Simulation summary

## amorphous In-Zn-O with In:Zn = 1:5, Zn atom (neighbours O at 1.96, 1.97, 2.06 and 2.31 Å; H at 1.73 Å; nearest metal Zn at 2.67 Å; 1.73 Å from the defect) at interstitial H (charge 0; as H on metal; nearest metals Zn at 1.7 Å, Zn at 1.7 Å, Zn at 2.6 Å, Zn at 2.8 Å and Zn at 2.9 Å)
r2SCAN meta-GGA results
remark: a learned potential made the glass; this form is never the stable one in HSE06
s-projected atomic spin population (PAW sphere): -0.006 electrons
n_p↑ − n_p↓ within the atomic PAW sphere: 0.010 electrons
on-site d spin population (PAW sphere): 0.047 electrons

## BH2OCH(CH2N(CH3)2)(CH3) adsorbed on Cu(111)
detailed balance with unit sticking on r2SCAN+rVV10//rev-vdW-DF2 results
remark: the same calculation in rev-vdW-DF2 missed its lab check on binding energies
log10 k_des (s⁻¹) at 200 °C: 6.0
log10 k_des (s⁻¹) at 300 °C: 7.9
log10 k_des (s⁻¹) at 400 °C: 9.3